BiPd6Te3 [C2/m] was studied in r²SCAN, where its volume equals 20 A^3/atom. Within r2SCAN+rVV10, AgTe2Br [P2_1/c, #14] is found to have a mass density of 5.95 g/cm3, an energy relative to competing phases of -9 meV/atom and an atomisation energy per atom of 2.64 eV atom⁻¹. Mn2O3 [Pbcn] was studied in r2SCAN+rVV10, where its net magnetization equals 0.0 Bohr magnetons per atom. Within HSE, NaAlSi3O8 [P-4, #81] is found to have a calculated lowest direct bandgap of 7.01 eV. Within r²SCAN, Heusler Rh2MnSi is found to have a modulus of rigidity (G) of 73.7 GPa and a Young's modulus E of 200 GPa. Within r²SCAN, cotunnite (lead(II) chloride) [Pnma, #62] is found to have a mass density of 5.76 g/cm3, an energy relative to competing phases of -733 meV/atom and an atomisation energy per atom of 3.20 eV atom⁻¹. Measurements on it find a density of 5.8 g/cm³ (cotunnite, specific gravity) and a cohesive energy of 191 kcal/mol (298 K). MnScO(AsO4) [C2/c, #15] was studied in r2SCAN+U, where its calculated bandgap equals 2.7 eV. Within GGA-PBE, Cs2ZnHfTe4 [I-42m] is found to have a ΔEf of -0.8 eV atom⁻¹. Be2ScAlTe5 [P3m1, #156] was studied in r2SCAN+rVV10, where its mass density equals 4.98 g/cm3, its energy relative to competing phases equals 76 meV/atom and its atomisation energy per atom equals 3.82 eV atom⁻¹. Within r2SCAN+rVV10, AgPbI3 [P21/m] is found to have a mass density of 6.09 g/cm3 and an atomisation energy per atom of 2.67 eV atom⁻¹. GeVSe [Immm] was studied in the learned potential PET-OMATPES, at its own relaxed structure and not DFT's, where its mean atomic volume of the MLFF-optimized structure equals 16.50 A^3/atom, its MLFF-predicted E_form after MLFF relaxation equals -0.398 eV atom⁻¹ and its MLIP energy above competing phases (MLIP-relaxed structures) equals 222 meV/atom. UVF6 [Fm-3m, #225] was studied in r2SCANh, where its net magnetization equals 0.6 Bohr magnetons per atom.